DFT results

| Crystal | Symmetry | Case | Theory | Remark | Result |
|---|---|---|---|---|---|
| AlSb | F-43m | recoiling Sb atom, bonded to 4 Al, 144-atom cell at 0 K, kicked along [1 0.08 0.09], 55° from pointing at a bonded neighbour, on a line that passes 1.6 Å from the Al atom 4.9 Å ahead | r²SCAN molecular dynamics | not checked against measurements | threshold displacement energy for any permanent damage 13.7 eV; TDE for Frenkel pair production (PKA or any other atom) 13.7 eV |
| Sb2Te3 | - | recoiling Te atom, tetradymite structure, bonded to 6 Sb, 140-atom cell at 0 K, at r2SCAN+rVV10's lattice, kicked along [0.61 -1 0.39 -0.08], 37° from pointing at a bonded neighbour, on a line that passes 1.6 Å from the Te atom 4.0 Å ahead | r²SCAN molecular dynamics | not checked against measurements | threshold displacement energy for any permanent damage 19.7 eV |